{"compound": "TiRhZnIn", "space_group": "F-43m", "method": "DFT-r2SCAN", "reflectance (450 nm) [%]": 43, "reflectance (550 nm) [%]": 46, "reflectance (633 nm) [%]": 53, "reflectance (650 nm) [%]": 54}
{"compound": "Cu₂AuAsS₄", "space_group": "No. 121", "method": "DFT-r2SCAN", "reflectance (450 nm) [%]": 37, "reflectance (550 nm) [%]": 31, "reflectance (633 nm) [%]": 27, "reflectance (650 nm) [%]": 27}
{"compound": "Lu₂FeB₆", "space_group": "No. 55", "method": "DFT-r2SCAN", "reflectance (450 nm) [%]": 44, "reflectance (550 nm) [%]": 45, "reflectance (633 nm) [%]": 49, "reflectance (650 nm) [%]": 49}
{"compound": "Y3Cu2Ga", "space_group": "P4/mmm", "method": "DFT-r2SCAN", "reflectance (450 nm) [%]": 42, "reflectance (550 nm) [%]": 51, "reflectance (633 nm) [%]": 51, "reflectance (650 nm) [%]": 52}
{"compound": "La₃RuPd₂", "space_group": "No. 123", "method": "DFT-r2SCAN", "reflectance (450 nm) [%]": 50, "reflectance (550 nm) [%]": 54, "reflectance (633 nm) [%]": 56, "reflectance (650 nm) [%]": 56}
{"compound": "Ta₃Ni₂Pt₃", "space_group": "No. 71", "method": "DFT-r2SCAN", "reflectance (450 nm) [%]": 53, "reflectance (550 nm) [%]": 59, "reflectance (633 nm) [%]": 57, "reflectance (650 nm) [%]": 56}
{"compound": "Sc₃Ni₆Ga₂", "space_group": "No. 229", "method": "DFT-r2SCAN", "reflectance (450 nm) [%]": 61, "reflectance (550 nm) [%]": 63, "reflectance (633 nm) [%]": 70, "reflectance (650 nm) [%]": 70}
{"compound": "Co₂MoAl", "space_group": "No. 123", "method": "DFT-r2SCAN", "reflectance (450 nm) [%]": 54, "reflectance (550 nm) [%]": 53, "reflectance (633 nm) [%]": 56, "reflectance (650 nm) [%]": 56}